hybrid DFT (HSE06) predicts that the (010) surface of WTi2VC4 [C2/m] (4.5 Å film) has a work function φ of 4.31 eV.
hybrid DFT (HSE06) predicts that a (110)-oriented Sr$_3$Zn$_3$Ga surface [P-1, no. 2] (8.4 Å film) has a work function φ of 2.44 eV.
hybrid DFT (HSE06) gives a (110)-oriented slab of Ir$_4$Rh$_4$Ni (about 11 Å thick (on the ordered crystal's own axes), with Pd for the outermost Ir) a work function φ of 5.06 eV.
HISS predicts that the (001) surface of PtGaS [P21] (8.4 Å film) (remark: doubtful) has a work function φ of 5.14 eV.
v2-sregTM predicts that a (110)-oriented Ir$_3$Ni$_7$ surface [C2/m, no. 12] (10.4 Å film) has a work function φ of 5.00 eV.
HSE03 predicts that a (100)-oriented Ti$_3$Ag surface [P4/nmm, no. 129] (4.3 Å film) (remark: doubtful: the cell's symmetry or starting geometry may have kept it from a lower structure) has a work function φ of 3.53 eV.
DFT (r2SCAN) predicts that a (001) film of Au5Ag6Ga (about 12 Å thick ({110} on the underlying tetragonal axes), with Li for the outermost Ag) has a work function φ of 3.80 eV.
HISS predicts that a (110)-oriented slab of Pd$_8$Te (about 12 Å thick) (remark: doubtful: this k-mesh is coarse for a metal) has a work function φ of 5.05 eV.
DFT (PBEsol) predicts that a (001)-oriented Zr$_3$Au$_2$Zn$_4$ surface [C2/m, no. 12] (14.0 Å film) has a work function φ of 4.26 eV.
DFT (r2SCAN) predicts that a (100)-oriented BaIr$_2$GaSn surface [P4/nmm, no. 129] (6.6 Å film) has a work function φ of 3.56 eV.
hybrid DFT (HSE06) gives the (001) surface of HfTa5Mo6 [Immm] (13.6 Å film) a work function φ of 4.81 eV.
DFT (r2SCAN) predicts that the (010) surface of Ba2ZnAl2 [Immm] (6.8 Å film) has a work function φ of 2.64 eV.